First-principles data

DFT (r2SCAN) gives TiVO4 in P-421m a lattice constant a of 4.541 Å and a lattice constant c of 5.889 Å.

revPBE predicts that InN (indium mononitride) in F-43m has a bulk modulus of 108 GPa. Experiment gives InN (wurtzite, P63mc) a bulk modulus of 125.5 GPa (X-ray diffraction).

r2SCAN+rVV10 gives the (11-20) face of wurtzite zinc monosulfide (7.7 Å thick film) an ionization potential of 6.48 eV. As measured, ZnS (phase not stated) has an ionisation energy of 7.5 eV.

MS2 predicts that the (100) face of NaAlGe (sodium aluminum germanide) in P4/nmm (4.2 Å thick film) has an electron affinity of 2.87 eV.

PET-MAD-S 1.6 (machine-learned potential) gives ordered Zr0.2Ti0.8N in C2/m a volume of 10.1 Å³ per atom.

DFT-PBEsol predicts that the Co-Pd compound Co2Pd in Immm has a net moment of 1.25 μB per atom.

PBE+D3(BJ) gives a nanosheet of SbAsP2 in P1 (3-layer slab) a cleavage energy of 0.73 J/m².

DFT (r2SCAN) predicts that the (010) face of beta-tungsten diphosphide (22.3 Å thick film) has a work function of 4.98 eV.